First-principles data

DFT-PBEsol run on full-Heusler YPd2Sn, (110) surface plane, 7.1 Å thin film finished: specific surface energy = 1.13 J m⁻²
rMS-RPBEl run on Rh2CoSe6, film with its surfaces parallel to the (100) planes, film thickness ~9 Å, plane indexed on the ordered lattice, S replacing the outermost Se atoms (remark: doubtful: the average over energy may be far from the value at the Fermi level itself, and can even change the other way) finished: density of electronic states g(E) within roughly 0.2 eV on either side of the Fermi level = 0.711 states/eV per atom
DFT-PBEsol run on BaCuGa2 in Cmcm finished: enthalpy of formation = -0.38 eV per atom
HISS run on Y2GaSi2, film with its surfaces parallel to the (100) planes, film thickness ~8 Å, plane indexed on the ordered lattice, Lu replacing the outermost Y atoms finished: density of electronic states g(E) within roughly 0.2 eV on either side of the Fermi level = 0.344 states/eV per atom
hybrid DFT (HSE06) run on PtVMoSe6 in Cm, two-dimensional (2D) nanosheet, N = 2 layers finished: density of electronic states g(E) within roughly 0.2 eV on either side of the Fermi level = 0.277 states/eV per atom
DFT (LDA) run on Ag8In3 in C2/m finished: density of electronic states g(E) within roughly 0.4 eV on either side of the Fermi level = 0.278 states/eV per atom
MACE-MPA-0 (machine-learned potential) run on VSiC2 in P3m1, P_{Si} (site 2 of 3), site fraction 1/12 finished: substitution energy = 0.48 eV
r²SCAN-L run on MoPdRh7 in Imm2 (remark: doubtful: it includes the strain energy of another functional's geometry) finished: enthalpy of formation = -0.10 eV per atom
PET-OMat-S (machine-learned potential) run on Li4Al2GaBSe8 in C2 finished: average volume per atom = 22.4 Å³/atom
DFT (LDA) run on Hf2TiTe6 in P-31m finished: calculated E_gap = 0.00 eV
DFT-PBEsol run on Cu7Sn in Fm-3m, neutral Cu_{Sn}, calculated in a cell of 32 atoms finished: density of electronic states g(E) within roughly 0.4 eV on either side of the Fermi level = 0.297 states/eV per atom
rVV10 run on Sr2RuH6 in Fm-3m (remark: doubtful: it includes the strain energy of another functional's geometry) finished: enthalpy of formation = -0.61 eV per atom